Relaxed structures from a DFT study of As on N's site at the perfect basal screw dislocation in GaN (P63mc)

They can include metastable forms and reference structures, such as a clean host or a free molecule. Learned potentials proposed many of the starting structures, and made any amorphous part.

The defect in the dipole's cell (AsGa288N287), relaxed in r2SCAN:
576
Lattice="16.6421 -15.5336 1.5917 16.5744 15.5336 -1.592 0 0 12.7345" pbc="T T T"
N 23.257 7.481 -0.659
Ga 10.366 8.075 -0.63
Ga 23.242 5.544 -0.543
N 12.206 7.444 -0.475
Ga 21.418 8.109 -0.502
N 21.43 10.057 -0.489
Ga 12.21 10.662 -0.495
N 21.409 4.889 -0.381
Ga 12.218 5.495 -0.416
N 17.735 7.46 -0.399
Ga 15.895 8.091 -0.396
N 15.901 10.04 -0.404
Ga 17.738 10.681 -0.395
N 15.899 4.864 -0.307
Ga 17.733 5.511 -0.312
N 17.738 12.631 -0.324
Ga 15.9 13.264 -0.304
N 12.201 2.261 -0.18
Ga 21.336 2.939 -0.184
N 17.709 2.276 -0.115
Ga 15.881 2.915 -0.135
N 15.923 -0.317 0.143
Ga 17.751 0.328 0.122
N 21.434 -0.318 0.216
Ga 12.238 0.316 0.184
N 3.867 2.273 0.203
Ga 29.802 2.917 0.211
N 17.766 -2.902 0.326
Ga 15.928 -2.266 0.302
Ga 23.243 0.344 0.297
N 12.244 -2.916 0.393
Ga 21.456 -2.271 0.419
N 10.428 -0.324 0.38
N 25.996 2.256 0.446
Ga 10.412 -2.267 0.535
Ga 23.307 -4.851 0.649
N 23.293 -2.896 0.622
Ga 7.611 2.899 0.557
N 7.614 4.848 0.606
N 10.403 -5.5 0.656
Ga 26.041 5.524 0.665
N 27.014 -5.51 0.932
Ga 6.699 -4.846 0.945
N 9.429 7.436 0.946
Ga 24.197 8.108 0.908
N 6.691 -2.891 0.968
Ga 27.02 -2.271 1.035
N 24.214 4.875 1.015
Ga 9.442 5.485 0.962
Ga 24.216 2.92 1.109
N 20.495 7.47 1.107
Ga 13.134 8.084 1.122
N 13.139 10.032 1.103
Ga 20.502 10.685 1.121
N 28.853 -2.924 1.19
Ga 4.854 -2.27 1.176
N 27.038 -0.325 1.166
N 9.392 2.246 1.243
N 13.145 4.857 1.2
Ga 20.488 5.524 1.213
N 14.973 7.452 1.195
Ga 18.655 8.099 1.186
N 18.663 10.048 1.189
Ga 14.975 10.673 1.188
Ga 6.647 0.349 1.316
N 18.655 4.874 1.288
Ga 14.978 5.502 1.27
N 14.977 12.622 1.271
Ga 18.661 13.268 1.276
N 4.84 -0.319 1.388
N 32.546 -0.322 1.446
Ga 28.85 0.318 1.389
N 20.441 2.276 1.436
Ga 13.13 2.91 1.403
Ga 1.156 0.327 1.475
N 14.962 2.27 1.471
Ga 18.624 2.924 1.46
N 15.042 -13.268 1.728
Ga 18.689 -12.612 1.744
N 18.677 -0.317 1.74
Ga 14.996 0.322 1.717
N 13.172 -0.322 1.792
Ga 20.5 0.336 1.762
N 28.828 2.268 1.77
Ga 4.8 2.924 1.834
N 18.703 -10.662 1.906
Ga 15.029 -10.023 1.919
N 15.007 -2.906 1.909
Ga 18.688 -2.266 1.91
N 13.195 -10.666 1.987
Ga 20.539 -10.022 1.994
N 15.013 -8.074 1.992
Ga 18.698 -7.437 2.005
N 18.698 -5.488 1.998
Ga 15.011 -4.854 1.994
N 20.526 -2.902 2.011
Ga 13.169 -2.27 1.957
N 24.284 -0.307 2.016
Ga 9.445 0.318 1.963
N 6.593 2.24 2.022
Ga 27.001 2.923 1.987
N 20.536 -8.074 2.091
Ga 13.174 -7.436 2.063
N 13.173 -5.49 2.078
Ga 20.538 -4.854 2.069
N 9.458 -8.066 2.248
N 9.463 -2.903 2.168
Ga 24.245 -2.256 2.22
N 27.005 4.869 2.198
Ga 6.665 5.485 2.187
Ga 24.236 -7.453 2.295
N 24.242 -5.498 2.26
Ga 9.473 -4.852 2.262
N 7.633 -5.476 2.52
Ga 26.08 -4.86 2.505
Ga 7.64 -2.256 2.55
N 23.264 7.453 2.517
Ga 10.365 8.076 2.549
N 26.07 -2.908 2.586
N 10.387 4.847 2.594
Ga 23.267 5.498 2.62
N 12.205 7.446 2.706
Ga 21.428 8.099 2.683
N 21.434 10.051 2.696
Ga 12.21 10.665 2.687
N 3.923 -2.898 2.769
Ga 29.781 -2.274 2.806
N 7.687 -0.312 2.759
Ga 26.054 0.329 2.759
N 23.198 2.25 2.812
Ga 10.375 2.905 2.833
N 21.426 4.88 2.797
Ga 12.217 5.496 2.766
N 17.734 7.459 2.784
Ga 15.895 8.091 2.787
N 15.9 10.04 2.779
Ga 17.738 10.681 2.788
N 15.9 4.864 2.876
Ga 17.734 5.51 2.873
N 17.738 12.631 2.859
Ga 15.9 13.264 2.877
N 2.084 -0.316 3.042
N 29.793 -0.325 2.963
Ga 3.907 0.339 3.029
N 12.199 2.261 3.003
Ga 15.883 2.915 3.049
Ga 21.399 2.927 2.974
Ga 31.618 0.321 3.051
N 17.713 2.274 3.069
N 17.779 -13.261 3.318
Ga 15.956 -12.616 3.328
N 15.923 -0.317 3.327
Ga 17.751 0.328 3.307
N 21.444 -0.32 3.396
Ga 12.238 0.317 3.368
N 3.873 2.273 3.388
Ga 29.774 2.918 3.36
N 15.951 -10.666 3.495
Ga 17.784 -10.022 3.505
N 17.766 -2.902 3.51
Ga 15.928 -2.266 3.485
Ga 23.255 0.348 3.472
N 25.996 2.247 3.522
N 21.466 -10.659 3.586
Ga 12.263 -10.022 3.602
N 17.776 -8.073 3.59
Ga 15.937 -7.437 3.583
N 15.935 -5.489 3.587
Ga 17.773 -4.852 3.581
N 12.245 -2.913 3.576
Ga 21.46 -2.271 3.601
N 10.428 -0.323 3.564
N 12.243 -8.073 3.66
Ga 21.467 -7.444 3.696
N 21.469 -5.492 3.676
Ga 12.246 -4.858 3.675
Ga 10.412 -2.266 3.719
Ga 7.61 2.901 3.741
Ga 10.402 -7.436 3.82
N 10.406 -5.488 3.843
Ga 23.308 -4.853 3.829
N 23.297 -2.897 3.8
N 7.613 4.85 3.79
Ga 26.053 5.507 3.825
N 23.302 -8.096 3.864
N 27.014 -5.507 4.107
Ga 6.698 -4.839 4.133
Ga 9.443 5.485 4.145
N 9.431 7.437 4.128
Ga 24.199 8.094 4.085
N 6.69 -2.887 4.154
Ga 27.021 -2.272 4.212
N 24.226 4.856 4.197
N 27.045 -0.327 4.339
Ga 24.227 2.901 4.28
N 20.497 7.463 4.287
Ga 13.133 8.081 4.304
N 13.14 10.029 4.282
Ga 20.503 10.683 4.303
N 28.855 -2.921 4.372
Ga 4.854 -2.268 4.361
N 9.391 2.247 4.427
N 13.143 4.857 4.382
Ga 20.498 5.513 4.391
N 14.973 7.452 4.378
Ga 18.658 8.097 4.368
N 18.663 10.047 4.372
Ga 14.976 10.673 4.371
Ga 6.646 0.35 4.501
N 18.661 4.872 4.469
Ga 14.976 5.502 4.452
N 14.98 12.622 4.453
Ga 18.659 13.268 4.46
N 4.839 -0.318 4.574
N 32.546 -0.32 4.626
Ga 28.857 0.315 4.565
N 20.471 2.275 4.6
Ga 13.128 2.911 4.585
Ga 18.644 2.92 4.635
Ga 1.157 0.327 4.657
N 14.957 2.269 4.65
N 15.026 -13.263 4.896
Ga 18.697 -12.611 4.93
N 18.683 -0.316 4.921
Ga 14.996 0.322 4.9
Ga 20.508 0.337 4.942
N 28.843 2.264 4.929
N 13.172 -0.322 4.975
Ga 4.799 2.925 5.021
N 18.706 -10.661 5.09
Ga 15.028 -10.024 5.099
N 15.008 -2.906 5.093
Ga 13.17 -2.269 5.141
Ga 18.69 -2.266 5.093
Ga 9.444 0.319 5.147
Ga 27.017 2.921 5.054
N 13.195 -10.668 5.164
Ga 20.541 -10.022 5.177
N 15.014 -8.075 5.174
Ga 13.174 -7.439 5.243
Ga 18.699 -7.437 5.189
N 18.698 -5.488 5.181
Ga 15.012 -4.854 5.177
N 20.527 -2.905 5.191
N 24.29 -0.315 5.192
N 6.593 2.242 5.207
N 20.537 -8.075 5.273
N 13.174 -5.492 5.26
Ga 20.538 -4.857 5.251
N 9.463 -8.076 5.424
N 24.24 -5.509 5.439
Ga 9.471 -4.849 5.447
N 9.462 -2.9 5.353
Ga 24.245 -2.264 5.4
N 27.014 4.864 5.359
Ga 6.665 5.485 5.372
Ga 24.235 -7.46 5.476
N 7.633 -5.485 5.702
Ga 26.076 -4.874 5.681
Ga 7.64 -2.252 5.734
N 23.265 7.446 5.695
Ga 10.364 8.076 5.734
N 26.066 -2.927 5.755
N 10.386 4.848 5.778
Ga 23.271 5.489 5.797
N 7.687 -0.309 5.944
Ga 26.065 0.326 5.921
Ga 12.217 5.496 5.95
N 12.205 7.445 5.889
Ga 21.428 8.095 5.863
N 21.434 10.048 5.878
Ga 12.217 10.652 5.871
N 3.922 -2.9 5.952
Ga 29.785 -2.277 5.988
N 23.214 2.246 6.012
Ga 10.375 2.905 6.017
N 21.429 4.875 5.981
Ga 17.731 5.51 6.05
N 17.733 7.459 5.965
Ga 15.894 8.091 5.97
N 15.899 10.04 5.962
Ga 17.737 10.681 5.971
N 17.735 12.631 6.043
N 29.796 -0.327 6.143
N 15.898 4.863 6.056
Ga 15.897 13.265 6.063
N 2.079 -0.315 6.227
Ga 3.903 0.339 6.214
Ga 31.621 0.319 6.233
N 12.199 2.261 6.187
N 17.705 2.271 6.235
Ga 15.879 2.914 6.225
Ga 21.407 2.921 6.157
N 17.778 -13.26 6.496
Ga 15.955 -12.615 6.498
N 15.924 -0.318 6.509
Ga 17.752 0.326 6.487
Ga 29.804 2.919 6.514
N 21.444 -0.325 6.577
Ga 12.238 0.317 6.552
Ga 23.257 0.336 6.65
N 26.028 2.25 6.588
N 3.866 2.274 6.573
N 15.952 -10.666 6.674
Ga 17.785 -10.023 6.687
N 17.768 -2.903 6.692
Ga 15.929 -2.267 6.669
N 10.428 -0.323 6.748
N 21.466 -10.659 6.772
Ga 12.267 -10.02 6.779
N 12.246 -8.071 6.843
N 17.777 -8.074 6.773
Ga 15.938 -7.437 6.765
N 15.936 -5.489 6.77
Ga 17.775 -4.852 6.765
N 12.246 -2.912 6.759
Ga 21.458 -2.277 6.782
Ga 21.464 -7.449 6.881
N 21.463 -5.499 6.859
Ga 12.247 -4.857 6.857
Ga 10.412 -2.267 6.904
Ga 7.61 2.9 6.925
N 23.302 -8.096 7.05
Ga 10.404 -7.435 6.997
N 10.407 -5.487 7.024
Ga 23.303 -4.872 7.006
N 23.288 -2.925 6.968
N 7.613 4.849 6.975
Ga 26.05 5.527 6.986
N 27.013 -5.505 7.293
Ga 6.698 -4.842 7.313
N 6.689 -2.888 7.336
Ga 9.442 5.486 7.33
N 9.43 7.438 7.313
Ga 24.195 8.098 7.261
Ga 27.031 -2.327 7.371
N 24.229 4.863 7.382
Ga 4.853 -2.268 7.544
N 27.064 -0.39 7.473
Ga 24.251 2.908 7.482
N 20.494 7.465 7.467
Ga 13.135 8.076 7.488
Ga 18.655 8.097 7.55
N 13.142 10.021 7.468
Ga 20.502 10.683 7.485
N 28.867 -2.937 7.554
N 9.391 2.247 7.612
N 13.143 4.857 7.566
N 18.65 4.873 7.648
Ga 14.978 5.5 7.636
Ga 20.486 5.516 7.565
N 14.975 7.449 7.562
N 18.662 10.047 7.555
Ga 14.976 10.673 7.555
N 14.976 12.623 7.638
Ga 18.658 13.268 7.643
Ga 6.646 0.349 7.685
Ga 28.859 0.306 7.744
N 4.839 -0.318 7.757
N 32.537 -0.318 7.815
Ga 1.15 0.328 7.844
N 14.961 2.27 7.834
N 20.422 2.265 7.752
Ga 13.13 2.91 7.769
Ga 18.614 2.922 7.803
Ga 27.123 2.986 8.042
N 15.043 -13.266 8.069
Ga 18.686 -12.613 8.116
N 18.68 -0.319 8.104
Ga 14.997 0.322 8.083
Ga 20.507 0.331 8.122
N 28.89 2.257 8.083
N 13.173 -0.322 8.159
Ga 4.797 2.924 8.204
N 13.203 -10.667 8.339
N 18.702 -10.662 8.275
Ga 15.033 -10.023 8.279
N 15.009 -2.906 8.276
Ga 13.17 -2.27 8.325
Ga 18.691 -2.268 8.277
Ga 9.444 0.318 8.331
Ga 20.538 -10.024 8.363
N 15.016 -8.074 8.357
Ga 13.178 -7.433 8.424
Ga 18.697 -7.438 8.374
N 13.175 -5.488 8.442
N 18.697 -5.489 8.366
Ga 15.013 -4.853 8.361
Ga 20.538 -4.858 8.436
N 20.529 -2.906 8.377
N 24.241 -0.385 8.362
N 6.592 2.241 8.39
N 20.535 -8.077 8.459
N 9.462 -2.904 8.537
N 27.038 4.903 8.501
N 9.46 -8.064 8.598
N 24.238 -5.501 8.629
Ga 9.472 -4.855 8.632
Ga 24.213 -2.315 8.578
Ga 6.664 5.485 8.556
Ga 24.235 -7.456 8.663
N 7.632 -5.483 8.883
Ga 26.078 -4.871 8.873
N 26.07 -2.914 8.949
Ga 7.64 -2.256 8.918
N 23.258 7.459 8.873
Ga 10.364 8.075 8.919
N 10.387 4.848 8.962
Ga 23.246 5.508 8.968
Ga 21.422 8.1 9.045
N 3.921 -2.9 9.134
N 7.686 -0.312 9.127
Ga 26.065 0.035 9.055
Ga 12.218 5.496 9.135
N 12.206 7.445 9.075
N 17.735 7.459 9.15
N 15.899 10.04 9.146
N 21.432 10.051 9.062
Ga 12.22 10.644 9.057
Ga 29.778 -2.28 9.177
N 23.076 2.235 9.176
Ga 10.376 2.905 9.201
N 15.898 4.863 9.242
N 21.402 4.88 9.157
Ga 17.732 5.51 9.236
Ga 15.895 8.09 9.154
Ga 17.737 10.681 9.155
N 17.735 12.631 9.226
Ga 15.896 13.265 9.246
N 29.778 -0.325 9.335
Ga 21.309 2.926 9.314
N 2.079 -0.316 9.409
Ga 3.903 0.339 9.396
Ga 31.605 0.323 9.422
N 12.201 2.261 9.37
N 17.71 2.274 9.427
Ga 15.881 2.914 9.412
N 17.765 -13.259 9.685
Ga 15.934 -12.618 9.693
N 15.924 -0.317 9.693
Ga 12.238 0.317 9.735
Ga 17.752 0.327 9.67
Ga 29.739 2.916 9.744
N 21.439 -0.326 9.766
Ga 23.259 0.351 9.824
N 3.865 2.274 9.756
N 15.944 -10.667 9.862
Ga 17.78 -10.025 9.873
Ga 17.774 -4.853 9.949
N 12.244 -2.916 9.943
N 17.767 -2.903 9.877
Ga 15.929 -2.266 9.852
N 10.428 -0.324 9.931
As 25.919 2.228 9.867
N 21.465 -10.66 9.956
Ga 12.285 -10 9.957
N 12.254 -8.058 10.025
N 17.775 -8.075 9.958
Ga 15.936 -7.439 9.951
N 15.935 -5.49 9.955
N 21.465 -5.496 10.045
Ga 12.244 -4.863 10.042
Ga 21.455 -2.272 9.972
Ga 21.464 -7.447 10.065
Ga 10.412 -2.268 10.087
Ga 7.61 2.9 10.109
N 23.301 -8.096 10.234
Ga 10.4 -7.455 10.186
N 10.404 -5.5 10.21
Ga 23.304 -4.863 10.204
N 23.29 -2.911 10.18
N 7.613 4.85 10.158
Ga 26.043 5.449 10.184
Ga 24.2 8.082 10.446
N 27.012 -5.506 10.481
Ga 6.699 -4.846 10.498
N 6.69 -2.892 10.52
Ga 9.443 5.485 10.514
N 9.43 7.437 10.498
Ga 27.04 -2.338 10.613
N 24.155 4.918 10.581
N 28.876 -2.95 10.744
Ga 4.854 -2.269 10.727
N 27.06 -0.417 10.744
Ga 23.898 2.997 10.745
N 14.975 7.45 10.746
N 20.495 7.469 10.655
Ga 13.135 8.078 10.676
Ga 18.655 8.098 10.735
N 13.141 10.024 10.659
N 18.661 10.048 10.739
Ga 14.977 10.672 10.74
Ga 20.501 10.686 10.668
N 9.392 2.246 10.795
N 13.144 4.857 10.751
N 18.652 4.874 10.836
Ga 14.978 5.501 10.82
Ga 20.487 5.52 10.755
N 14.98 12.62 10.823
Ga 18.658 13.269 10.826
N 4.839 -0.319 10.939
Ga 6.646 0.349 10.867
N 32.538 -0.318 10.995
Ga 1.15 0.328 11.025
Ga 28.842 0.305 10.952
N 14.962 2.27 11.02
N 20.436 2.28 10.978
Ga 13.13 2.91 10.953
Ga 18.618 2.924 11.004
N 15.004 -13.261 11.268
Ga 18.686 -12.612 11.297
N 13.173 -0.323 11.342
N 18.678 -0.316 11.289
Ga 14.996 0.321 11.267
Ga 20.504 0.339 11.306
N 28.869 2.261 11.365
Ga 4.798 2.924 11.386
N 13.183 -10.667 11.534
N 18.702 -10.662 11.459
Ga 15.022 -10.029 11.468
Ga 20.537 -10.023 11.546
N 15.014 -8.078 11.542
N 18.697 -5.489 11.55
Ga 15.012 -4.852 11.545
N 15.008 -2.905 11.46
Ga 13.169 -2.272 11.508
Ga 18.689 -2.265 11.461
Ga 9.444 0.318 11.514
N 20.535 -8.075 11.643
Ga 13.178 -7.431 11.612
Ga 18.697 -7.438 11.557
N 13.175 -5.487 11.629
Ga 20.537 -4.856 11.621
N 20.525 -2.905 11.563
N 24.276 -0.31 11.579
N 6.592 2.24 11.573
N 9.462 -2.905 11.72
Ga 27.089 2.99 11.724
Ga 6.664 5.485 11.74
N 9.461 -8.113 11.788
Ga 24.234 -7.459 11.848
N 24.237 -5.506 11.815
Ga 9.471 -4.856 11.813
Ga 24.244 -2.26 11.776
N 27.01 4.915 11.778
N 7.634 -5.494 12.066
Ga 26.074 -4.878 12.065
Ga 7.64 -2.255 12.1
N 10.387 4.847 12.146
N 26.06 -2.933 12.153
N 3.921 -2.897 12.318
N 7.687 -0.312 12.31
Ga 26.051 0.32 12.307
Ga 29.785 -2.28 12.363
N 23.127 2.265 12.42
Ga 10.377 2.905 12.384
N 29.794 -0.331 12.524
N 2.08 -0.315 12.591
Ga 3.905 0.338 12.579
Ga 31.616 0.318 12.607
N 17.766 -13.259 12.866
Ga 15.936 -12.619 12.872
N 15.944 -10.668 13.046
N 21.465 -10.659 13.138
Ga 17.779 -10.024 13.056
N 17.774 -8.075 13.142
Ga 15.936 -7.439 13.134
N 15.935 -5.49 13.138
Ga 17.773 -4.852 13.132
Ga 12.274 -10.006 13.156
N 12.248 -8.064 13.21
Ga 21.466 -7.444 13.249
N 21.468 -5.491 13.228
Ga 12.243 -4.863 13.226
N 23.301 -8.096 13.419
Ga 10.396 -7.455 13.363
